Computed values

crystal, space group, system, method, remark, result
bare iridium (111) substrate, -, "band of the bend of IrH bonded to 9 Ir (the higher in wavenumber of 2 such; one mode per cell) at the reacting site after the step Pt(MeCp)Me3 → C9H15Pt* + H* (Pt(MeCp)Me3 dissociates at a C-H bond of the ring's methyl), cell area 1.0 nm²", rev-vdW-DF2, not checked against measurements; the product may have lower forms, I_IR per cell (E ⊥ surface) 0.0 km/mol
B4C, Cm, "Bi on C's site, on the 2a site with 6 B neighbours at a mean 1.74 Å", r2SCAN, -, Bader charge of the Bi atom in charge state +1 0.30 e; Bader charge of the Bi atom in charge state -1 0.43 e
the gas-phase dissociative ionization e⁻ + Hf(OMe)3(SMe) → Hf(OMe)3 + SMe⁺ (rearranged) + 2 e⁻, -, -, B2GP-PLYP-D3(BJ)//ωB97X-D3(BJ), not checked against measurements, thermodynamic threshold energy at 0 K 11.84 eV
C (carbon), "Fd-3m, no. 227", "substitutional gold impurity, charge +2, spin 1/2, about C3v symmetry, nucleus: C with 4 C at 1.53 to 1.57 Å, 2.56 Å from the atom with the most spin, mean of 6 alike", r2SCAN on HSE06 geometries, in a test radical the isotropic part was over 25% off the all-electron value, isotropic ¹³C hyperfine coupling constant 6.11 MHz; ¹³C anisotropic hyperfine parameter b (A∥ = a + 2b) 1.28 MHz
monoclinic hafnium oxide, "P2_1/c, no. 14", "interstitial fluorine paired with niobium on the hafnium site, charge +1, spin 1/2, about C1 symmetry, nucleus: Nb with 7 O at 1.90 to 2.28 Å, part of the defect, 3.88 Å from the atom with the most spin", r2SCAN on HSE06 geometries, transition-metal guests' couplings missed their lab check; in a test radical the isotropic part was over 25% off the all-electron value, ⁹³Nb Fermi contact hyperfine coupling a_iso 0.88 MHz; anisotropic hyperfine constant b of ⁹³Nb (A∥ = a + 2b) 0.32 MHz
magnesium aluminate spinel, -, silver on the magnesium site, r2SCAN, -, Bader charge of the Ag atom in charge state +2 1.21 e; Bader charge of the Ag atom in charge state 0 0.95 e; Bader charge of the Ag atom in charge state -1 0.58 e
silicon-rich hydrogenated amorphous silicon nitride (SiN:H) with 13% H (modelled as Si52N56H16), -, "one NH3 molecule, at one cell's bottleneck, in a ring of 8 Si and 7 N atoms, centred 1.47 Å from the nearest atom of the undisturbed glass, closest contact H to H 1.57 Å", r2SCAN+rVV10, "the glass is a bond-switching model; for the intact gas, which may also react with the glass; one of the path's saddles is unconfirmed, so the barrier may be too low; a lower path may be missing", site-to-site jump distance across the barrier 3.6 angstrom; largest net host-atom displacement for the hop across the barrier 2.4 angstrom; single-hop migration barrier from the shallower site (coarser settings) 1.61 eV; activation energy for that single hop out of the deeper well (coarser computational settings) 3.60 eV
NiSi2, Fm-3m, interstitial Be, RPBE on r2SCAN geometries, not checked against measurements, heat of solution of Be from bulk beryllium 2.27 eV
gas-phase formation of WH(O)F3 and GeH3F from WOF4 and GeH4 via ligand exchange, -, -, PBE0-D3(BJ)//ωB97X-D3(BJ), not checked against measurements, Δ_rH(298 K) 81.1 kJ/mol
amorphous 2:3:1 indium-gallium-zinc oxide, -, "Zn atom (bonded to 3 O; to 4 O without the defect; 2.92 Å from the defect) at an O vacancy (charge 0; the missing O was bonded to 2 Ga and 1 Zn; nearest metals Ga at 0.9 Å, Ga at 2.0 Å, Zn at 2.2 Å, Zn at 2.9 Å and Ga at 3.2 Å)", HSE06 on r2SCAN geometries, such values missed their lab check; a learned potential made the glass; includes a lasting rearrangement of the glass, ⁶⁷Zn NQCC (C_Q) 47.2 MHz
NiAl (nickel monoaluminide), "Pm-3m, no. 221", "chromium diffusion via vacancies, substitutional on the Ni site, paired with V_Ni", optB86b-vdW on r2SCAN geometries, not checked against measurements, impurity–vacancy binding energy (positive if attractive) 0.09 eV
Au (gold), "Fm-3m, no. 225", "osmium diffusion via vacancies, substitutional on the Au site, paired with V_Au", RPBE on r2SCAN geometries, not checked against measurements; a moment differs between the k-meshes, migration barrier in all three dimensions 1.44 eV; impurity–vacancy binding energy (positive if attractive) 0.04 eV